Compound	System	Functional	Remark	Lower limit of log10 of the uptake rate on TiN(100) over that on SiO2 (350 °C)	Upper limit of log10 of the uptake rate on TiN(100) over that on SiO2 (350 °C)
bare TiN(100) vs. amorphous SiO2 (4.1 OH nm⁻²)	initial uptake of tricarbonyl(1,3-cyclohexadiene)ruthenium after the inhibitor bis(dimethylamino)dimethylsilane (100 Pa; a full layer wherever it stays), precursor pressure at the surface 10 Pa	transition-state theory on optB88-vdW//r²SCAN+rVV10 (no better than guessing on published processes)	r2SCAN+rVV10 missed its lab check on sticking probabilities; first steps on ideal surfaces, not a film's selectivity; one patch of a glass that a learned potential made; the limits are for a further step that takes 1 s or no time; the slab has a lower form; this approach missed its lab check on selectivity; uptake on SiO2 may be too high; uptake on TiN(100) is rough	9.3	12.1